## Pt4Ni5 (space group I4/mmm)
DFT (r2SCAN) results
remark: doubtful: it includes the strain energy of another functional's geometry
formation enthalpy: -0.09 eV per atom

## TeBr<sub>3</sub> (space group Cm)
r2SCAN+D3(BJ) results
formation enthalpy: -0.57 eV per atom

## CoPt<sub>3</sub> (space group P4/nmm)
r2SCAN+rVV10 results
remark: doubtful: it includes the strain energy of another functional's geometry
formation enthalpy: -0.03 eV per atom

## Sc<sub>3</sub>IrRhSn (space group I4/mmm)
DFT-PBEsol results
formation enthalpy: -0.88 eV per atom

## SnZnSe<sub>2</sub> (space group I-42d)
DFT-PBEsol results
formation enthalpy: -0.36 eV per atom

## IrCuS<sub>4</sub> (space group Cmmm)
DFT (LDA) results
formation enthalpy: -0.15 eV per atom

## VMoB<sub>3</sub> (space group C2/m)
DFT-PBEsol results
formation enthalpy: -0.66 eV per atom

## Zr<sub>2</sub>TiMg<sub>3</sub> (space group P4/mmm)
DFT-PBEsol results
formation enthalpy: 0.18 eV per atom

## NaTi<sub>2</sub>Cl<sub>6</sub> (space group P-31m)
DFT (LDA) results
remark: doubtful: it includes the strain energy of another functional's geometry
formation enthalpy: -1.80 eV per atom

## Mn<sub>2</sub>SnSe<sub>4</sub> (space group I-42m)
hybrid DFT (HSE06) results
remark: doubtful: it includes the strain energy of another functional's geometry
formation enthalpy: -0.71 eV per atom

## SnPbSi<sub>4</sub>CGe<sub>5</sub> (space group R3)
DFT (LDA) results
remark: doubtful: it includes the strain energy of another functional's geometry
formation enthalpy: 0.30 eV per atom

## MgPb<sub>5</sub>Se<sub>2</sub>Te<sub>4</sub> (space group P3m1)
hybrid DFT (HSE06) results
formation enthalpy: -0.48 eV per atom

## Ag<sub>4</sub>In<sub>4</sub>S<sub>6</sub>TeSe (space group P1)
MS0 results
remark: doubtful: it includes the strain energy of another functional's geometry
formation enthalpy: -0.41 eV per atom

## FeCu3 (space group I4/mmm)
SevenNet-l3i5 (machine-learned potential) results
formation enthalpy: 0.15 eV per atom

## W<sub>2</sub>NbS<sub>5</sub>Te (space group P3m1)
DFT (LDA) results
formation enthalpy: -0.91 eV per atom

## In<sub>2</sub>Bi (space group Fm-3m)
PET-OMat-S (machine-learned potential) results
formation enthalpy: 0.05 eV per atom

## Pt<sub>2</sub>Zr<sub>2</sub>O (space group P4/mmm)
DFT (LDA) results
formation enthalpy: -1.38 eV per atom

## RbLi3Ta4O12 (space group Im-3)
SevenNet-l3i5 (machine-learned potential) results
formation enthalpy: -2.63 eV per atom

## Ca<sub>4</sub>Ni<sub>4</sub>Ga (space group C2/m)
DFT (LDA) results
remark: doubtful: it includes the strain energy of another functional's geometry
formation enthalpy: -0.23 eV per atom

## BaHfP2 (space group P4/nmm)
hybrid DFT (HSE06) results
remark: doubtful: it includes the strain energy of another functional's geometry
formation enthalpy: -1.24 eV per atom

## Zr<sub>2</sub>IrCo<sub>3</sub>Si<sub>4</sub> (space group P-4m2)
DFT-PBEsol results
formation enthalpy: -0.90 eV per atom

## Ag<sub>2</sub>Cu<sub>3</sub>CoSn<sub>2</sub> (space group Pm)
r2SCAN-L results
remark: doubtful: it includes the strain energy of another functional's geometry
formation enthalpy: 0.16 eV per atom

## Sc<sub>5</sub>Pt<sub>4</sub>Ga (space group P4/mmm)
DFT (r2SCAN) results
formation enthalpy: -1.19 eV per atom

## hexagonal delafossite YCuO<sub>2</sub>
MACE-MPA-0 (machine-learned potential) results
formation enthalpy: -2.51 eV per atom

## MnCr<sub>5</sub> (space group Cmmm)
SevenNet-l3i5 (machine-learned potential) results
formation enthalpy: -0.01 eV per atom

## Bi<sub>4</sub>Ta<sub>2</sub>O<sub>11</sub> (space group P-1)
SevenNet-0 (machine-learned potential) results
formation enthalpy: -2.00 eV per atom

## Nb<sub>2</sub>Ni<sub>3</sub>Si<sub>4</sub> (space group P-3m1)
OFR2 results
formation enthalpy: -0.29 eV per atom

## Ba<sub>6</sub>SbP<sub>5</sub> (space group P31m)
vdW-DF3-opt2 results
remark: doubtful: it includes the strain energy of another functional's geometry
formation enthalpy: -1.04 eV per atom

## LaAuO<sub>3</sub> (space group Pm-3m)
DFT-PBEsol results
formation enthalpy: -1.49 eV per atom

## Sn5SSe4 (space group C2/m)
SevenNet-0 (machine-learned potential) results
formation enthalpy: -0.43 eV per atom

## In2TeSe (space group P-6m2)
r2SCAN+D3(BJ) results
formation enthalpy: -0.54 eV per atom

## In<sub>4</sub>NAs<sub>2</sub>Sb (space group R3m)
DFT (LDA) results
remark: doubtful: it includes the strain energy of another functional's geometry
formation enthalpy: -0.01 eV per atom